First-principles data

GGA-PBEsol run on In2GaAl2As5 [Imm2], (010) surface, 8.3 Å film finished: surface energy per unit area = 0.66 J/m2
rMS-RPBEl run on hexagonal Zn3Pd2PtMg3 [P-62m], neutral Zn on the Pd site, 27-atom cell finished: density of electronic states g(E) within roughly 0.4 eV on either side of the Fermi level = 0.344 states/eV per atom
LDA run on tetragonal CuAgMg4 [I422], (100) face, 13.0 Å film finished: electron work function = 3.67 eV
HSEsol run on monoclinic ordered Mg0.25Zn0.5Hg0.25Se0.25Te0.75 [Pm] (remark: doubtful) finished: directional harmonic mean hole mass ⟨1/m_h*⟩⁻¹ = 0.428 m_e
HSE run on monoclinic VSrO3 [P21/m], (010) face, 5.9 Å film finished: surface energy per unit area = 0.67 J/m2
r²SCAN run on trigonal CuMgSi [P31m], Ge atom occupying a Si lattice site (next to 6 Cu and 3 Mg), 1 in 9 finished: substitution energy = -0.06 eV
GGA-PBEsol run on SnIn2Au3, thin (010)-oriented layer, about 8 Å thick (on the ordered crystal's own axes), with Sb for the outermost In (remark: doubtful) finished: density of electronic states g(E) within roughly 0.2 eV on either side of the Fermi level = 0.430 states/eV per atom
r²SCAN+SOC run on tetragonal Mo5W4Zr [P4/mmm] finished: formation energy from the elements = -0.01 eV/atom
HSE run on ZnVO3 [P-1], (001) surface, 10.0 Å film finished: mean nearest-neighbour (NN) spacing = 1.803 Å, slab thickness between the outermost nuclei = 8.727 Å, min. internuclear distance = 1.656 Å
GGA-PBEsol run on tetragonal Ni7Pt2Fe3 [P4/mmm], neutral Pt on the Ni site (next to 4 Fe, 4 Ni and 4 Pt), 48-atom cell, from the pure elements finished: formation energy = 0.10 eV
LDA (VWN) run on tetragonal NiCoMo2Ti4 [I4/mmm] finished: calculated band gap E_g = 0.00 eV
r²SCAN run on TaCo2Al [Fm-3m], Pd substituting for Co, 1 in 16 finished: substitution energy = 0.23 eV
r²SCAN run on orthorhombic Al2Co3B2 [Cmmm], (100) face, 7.3 Å film (remark: doubtful: it includes the strain energy of another functional's geometry) finished: surface energy per unit area = 2.63 J/m2
GGA-PBEsol run on rhombohedral ZnCd6S4Se3 [R3m], neutral Cd vacancy (site 4 of 6), 42-atom cell (remark: doubtful: the moment doesn't fit the electron count, so bands are partly filled on this k-mesh) finished: net μ_spin per cell = 0.720 μB, maximum atom-resolved spin moment = 0.097 μB
HISS+SOC run on tetragonal TlNa2PS4 [I-42m], (100) face, 7.0 Å film finished: valence band maximum below the vacuum level = 6.64 eV
r²SCAN+SOC run on Ca3Pt2In3 [P-62m], (10-10) surface, 6.4 Å film finished: electron work function = 2.99 eV